Computed values

TiV5C4 in P4/m by r2SCAN meta-GGA -> density of states within about 0.2 eV of the Fermi level 0.506 states/eV per atom
Co2Mo3NiSi3 in P3m1, #156, under uniaxial strain of +1% in the [1-100] direction by HISS -> density of states within about 0.2 eV of the Fermi level 0.441 states/eV per atom, energy relative to the unstrained cell 0.726 meV/atom, uniaxial stress, positive in tension 1.634 GPa
InPd6V in P4/mmm, #123, pressure: 10 GPa by r2SCAN+D3(BJ) -> density of states within about 0.2 eV of the Fermi level 0.567 states/eV per atom, spin polarisation near the Fermi level 41.57 %, largest spin moment on one atom 1.307 μB
A15 niobium-germanium in Pm-3n, #223, (111) in-plane biaxial strain of -1.5%, no out-of-plane cell relaxation by SG4 (remark: doubtful: the cells may differ in a second way, such as a distortion that only some of them made, so their differences needn't come from the stated change) -> density of states within about 0.2 eV of the Fermi level 1.320 states/eV per atom